{"compound": "interstitial hydrogen near the interfaces of Si3N4 with the two polar faces of Al0.25Ga0.75N", "system": "5.0 Å into the amorphous Si3N4 from interface 1, the metal face, (0001), of Al0.25Ga0.75N against Si3N4, bonded to 1 N at charge +1, bonded to 1 Si at charge -1", "method": "r2SCAN meta-GGA", "remark": "one site in one model; one charge is only metastable; its depth differs with its charge; the same calculation in HSE06 missed its lab check", "E(+1/0) − E_V, with E_V of Al0.25Ga0.75N [eV]": 4.10}